First-principles data

Crystal  Space group  Theory  Result
manganese aluminum silicide Mn5Al2Si3  Pmmm, No. 47  DFT-r2SCAN  calculated band gap 0.00 eV
YAu2InSe5  P1  r2SCAN+rVV10  volume 26.7 Å³/atom